formula & system & theory & remark & mean ICOHP per F–Ge bond, added F with 1 Ge neighbours [eV] & mean F-Ge bond order (ICOBI) for added F bonded to 1 Ge \\
\hline
previously adsorbate-free (110) face of rutile-structure GeO2 loaded with 2.8 HF per square nanometer & 1.07 nm² cell & r2SCAN+rVV10 & from a provisional projection; sensitive to the slab's thickness & -6.78 & 0.56 \\